Computed values

Q: What does DFT-r2SCAN give for Al on Si's site next to a vacancy of N in β-Si3N4 in P63/m (charge +2, on the N site with 3 Si at 1.73 Å, atom: Si with 3 N at 1.66 Å, 2.4 Å from the defect)?
A: The Bader charge of Si (ground state) is 2.96 e and the change in the Bader charge of Si (from the perfect crystal) is -0.12 e.